DFT results

DyAgSi in P-62m by r2SCAN -> bulk modulus K 97 GPa
Pt2Au3 in R-3m by r2SCAN -> bulk modulus K 199 GPa